Compound  Space group  measured  Theory  Remark  Result
Y2Pd3Al5 intermetallic  No. 72  -  DFT (r2SCAN)  -  absorptive part of the interband relative permittivity at 3 eV 13; absorptive part of the interband relative permittivity at 5 eV 8.6
Zr4RhBi2  I4/mcm  -  DFT (r2SCAN)  -  bulk modulus B 86 GPa
Li2CeF6  P-31m  -  DFT (r2SCAN)  -  E_CB2 − E_CB1 0.18 eV; mh* 4.1 m_e; hole DOS effective mass 12 m_e; valence band effective density of states Nv at 300 K 1.1e+21 cm⁻³; VB1–VB2 splitting 0.04 eV
C12H20MnN6O8S2  C2/m  -  r2SCAN+rVV10  -  total magnetic moment per atom 0.10 Bohr magnetons per atom
La3Cu8Ga3 intermetallic  No. 12  -  DFT (r2SCAN)  -  spectral width of the indefinite-permittivity range 0.00 eV; mean interband ε″ (800–2500 nm) 47
lanthanum copper oxide (La2Cu2O5)  No. 84  -  DFT (r2SCAN)  -  me* in the ab plane 26 m_e; effective electron mass in the c direction 3.4 m_e
silver metaphosphate (AgPO3)  No. 62  -  DFT (r2SCAN)  -  electron DOS effective mass 0.62 m_e; CB effective density of states at 300 K 1.2e+19 cm⁻³; E_CB2 − E_CB1 1.29 eV; mh* 1.7 m_e; hole DOS effective mass 2.0 m_e; valence band effective density of states Nv at 300 K 6.9e+19 cm⁻³
titanium ruthenium silicide (Ti3Ru4Si)  No. 166  -  DFT (r2SCAN)  -  electron occupation of the 3d subshell per titanium atom 2.7; mean energy of the filled titanium 3d states measured from the Fermi level -2.63 eV; electron occupation of the 4d subshell per ruthenium atom 7.4; mean energy of the filled ruthenium 4d states measured from the Fermi level -2.82 eV; electron occupation of the 3p subshell per silicon atom 2.9; mean energy of the filled silicon 3p states measured from the Fermi level -4.30 eV
sodium hafnium tin selenide (Na2HfSnSe4)  No. 10  -  r2SCAN+rVV10  -  average QTAIM charge of Na 0.86 e; average QTAIM charge of Hf 2.08 e; average QTAIM charge of Sn 0.99 e; average QTAIM charge of Se -1.20 e
YPt2In7 intermetallic  No. 139  -  DFT (r2SCAN)  -  Y 4d PDOS at EF (states/eV/Y atom) 0.73; Pt 5d PDOS at EF (states/eV/Pt atom) 0.18; In 5s PDOS at EF (states/eV/In atom) 0.053; In 5p PDOS at EF (states/eV/In atom) 0.30
La2PdCuZn4 intermetallic  No. 38  -  DFT (r2SCAN)  -  electron occupation of the 3d subshell per copper atom 9.7; mean energy of the filled copper 3d states measured from the Fermi level -3.39 eV; electron occupation of the 3d subshell per zinc atom 9.9; mean energy of the filled zinc 3d states measured from the Fermi level -7.35 eV
Bi2Se2S  No. 71  -  r2SCAN+rVV10  -  bandgap pressure coefficient αP -99.5 meV/GPa; theoretical derivative of the band gap with respect to ln V 3.02 eV; theoretical V(∂Eg^dir/∂V) 2.30 eV; hydrostatic bulk modulus 30.3 GPa
ScZrRuGa  P4mm  -  DFT (r2SCAN)  -  electric field gradient Vzz at Ga -0.63 ×10²¹ V/m²; electric field gradient asymmetry η at the gallium nucleus 0.00; Ga NQCC (absolute value) 2.60 MHz; highest nuclear quadrupole resonance frequency of gallium 1.30 MHz
Cs2LiPS4  P-1  -  r2SCAN+rVV10  -  atomic volume 27.8 Å³ per atom
cesium cadmium fluoride (Cs3Cd4F12)  No. 229  -  DFT (r2SCAN)  -  ratio of absorption cross-section to particle volume for a small sphere suspended in water at wavelengths of 400 to 700 nm 0.29 μm²/μm³; ratio of absorption cross-section to particle volume for a small sphere suspended in water at wavelengths of 700 to 1350 nm 4.9 μm²/μm³
calcium lead selenide (Ca3PbSe4)  No. 65  -  r2SCAN+rVV10  -  VB1–VB2 splitting 0.54 eV
barium indium germanide (Ba8InGe2)  No. 12  -  DFT (r2SCAN)  -  G 9.6 GPa; Young's modulus 24.1 GPa; Poisson coefficient 0.26; density ρ 4.62 g/cm3; hydrostatic bulk modulus 16.2 GPa; universal anisotropy index A^U 0.44
Ba2MgAu3In4 intermetallic  No. 115  -  DFT (r2SCAN)  -  ratio of absorption cross-section to particle volume for a small sphere suspended in water at wavelengths of 400 to 700 nm 24 μm²/μm³; ratio of absorption cross-section to particle volume for a small sphere suspended in water at wavelengths of 700 to 1350 nm 6.5 μm²/μm³
rubidium barium magnesium fluoride (Rb2BaMgF6)  No. 14  -  hybrid DFT (HSE06)  -  theoretical energy gap 8.43 eV
ScMg2SnC  P4/mmm  -  DFT (r2SCAN)  -  spectral width of the indefinite-permittivity range 0.00 eV; mean interband ε″ (800–2500 nm) 23
La2FeIr2 intermetallic  No. 71  -  DFT (r2SCAN)  -  modulus of the Fe atomic spin moment with SO coupling 3.06 μ_B
RhIr intermetallic  No. 166  -  DFT (r2SCAN)  -  ratio of absorption cross-section to particle volume for a small sphere suspended in water at wavelengths of 400 to 700 nm 6.6 μm²/μm³; ratio of absorption cross-section to particle volume for a small sphere suspended in water at wavelengths of 700 to 1350 nm 1.7 μm²/μm³
Rh3In4 intermetallic  No. 166  -  DFT (r2SCAN)  -  electron occupation of the 4d subshell per rhodium atom 8.5; mean energy of the filled rhodium 4d states measured from the Fermi level -2.17 eV; electron occupation of the 5s subshell per indium atom 1.0; mean energy of the filled indium 5s states measured from the Fermi level -6.26 eV; electron occupation of the 5p subshell per indium atom 1.9; mean energy of the filled indium 5p states measured from the Fermi level -3.53 eV
Rh2CrGa intermetallic  No. 225  -  DFT (r2SCAN)  -  single-crystal elastic constant C11 215 GPa; single-crystal elastic constant C12 203 GPa; single-crystal elastic constant C44 128 GPa
Sc2S2IBr  No. 25  -  r2SCAN+rVV10  -  electric field gradient Vzz at I -15.4 ×10²¹ V/m²; electric field gradient asymmetry η at the iodine nucleus 0.13; I NQCC (absolute value) 256 MHz; highest nuclear quadrupole resonance frequency of iodine 76.7 MHz; electric field gradient Vzz at Br -10.5 ×10²¹ V/m²; electric field gradient asymmetry η at the bromine nucleus 0.47
gold chromium oxide (AuCrO2)  No. 166  -  r2SCAN+U  -  mean Cr spin magnetic moment including the spin polarization it induces 3 μ_B
C7H13EuN2O12  P-1  -  r2SCAN+rVV10  -  electron DOS effective mass 14 m_e; CB effective density of states at 300 K 1.3e+21 cm⁻³; energy of the next same-spin conduction band above the lowest conduction band 0.01 eV; energy of the opposite-spin conduction band minimum above the CBM 2.39 eV; mh* 42 m_e; hole DOS effective mass 5.9 m_e
Au2GaSn intermetallic  No. 59  -  DFT (r2SCAN)  -  electronic density of states at the Fermi level N(EF) 0.29 per eV per atom
barium molybdate (BaMoO4)  No. 11  BaMoO4 (I41/a): formation enthalpy -1507.5 kJ/mol (298 K)  DFT (r2SCAN)  -  ΔHf -2.71 eV/atom
Sc4PtCu2Al intermetallic  No. 166  -  DFT (r2SCAN)  metallic, and in good metals electrons carry most of the heat  ratio of bulk modulus to shear modulus 2.38; speed of sound (longitudinal) 5.08 km/s; sound velocity vT (shear mode) 2.64 km/s; mean acoustic wave velocity 2.95 km/s; θD 336 K; minimum lattice thermal conductivity κ_min 0.84 W/m·K
C18H6Mn3O12  No. 14  -  r2SCAN+rVV10 shifted to the HSE06 gap  -  index of refraction for b-polarized light (589 nm) 1.68; principal index of refraction at λ = 589 nm with vibration direction 13° from c 1.94; principal refractive index at 589 nm (22° from a) 2.02
Sc2CoGaC  P4/mmm  -  DFT (r2SCAN)  -  product of resistivity and electron mean free path along the least favourable axis 23.4 ×10⁻¹⁶ Ω m²